crystal  system  functional  remark  base-10 logarithm of the reactive sticking coefficient, 250 °C
TiN(100) (clean surface)  reaction RuO4 → RuO3* + O* at a full inhibitor layer of pyrrole (bound by pyrrole → C4H4N* + ½ H2; 3.9 per nm²), less one molecule per cell,, 1.78 nm² cell, gas at 10 Pa  transition-state theory on rev-vdW-DF2//r2SCAN+rVV10  not checked against measurements; an unconfirmed saddle; the inhibitors move aside, over an unknown barrier; with estimated vibrations  0.0
amorphous Si3N4 with 4.3 NH2 and 4.3 NH per 100 Å² of surface  reaction [C5H7O2]* + Ru(PhEt)(Et-chd) → [C5H7O2]Ru(PhEt)* + Et-chd (Ru(PhEt)(Et-chd) = (1-ethyl-1,4-cyclohexadiene)(ethylbenzene)ruthenium) at a full inhibitor layer of acetylacetone (enol) (bound by Hacac + NH2* → C5H7O2* + NH3; 3.4 per nm²), 1.16 nm² cell, gas at 10 Pa  transition-state theory on HSE06-D3(BJ)//r2SCAN+rVV10  not checked against measurements; from a constrained structure, not a true saddle; its edge-sharing tetrahedra may be unusually reactive; one patch of a glass that a learned potential made; the products lie above the transition state; the slab has a lower form; with estimated vibrations  -25.1
pristine Mo(110)  reaction EtSH → C2H5S* + H* (EtSH = ethanethiol), 1.12 nm² cell, gas at 10 Pa  transition-state theory on optB88-vdW//r2SCAN+rVV10  r2SCAN+rVV10 missed its lab check on sticking probabilities; an upper limit; no saddle was found  0.0
pristine W(110)  reaction SiH(NMe2)3 → Si(NMe2)3* + H* (SiH(NMe2)3 = tris(dimethylamino)silane), 1.13 nm² cell, gas at 10 Pa  transition-state theory on rev-vdW-DF2//r2SCAN+rVV10  this method missed its lab check on sticking probabilities; an upper limit; no saddle was found  0.0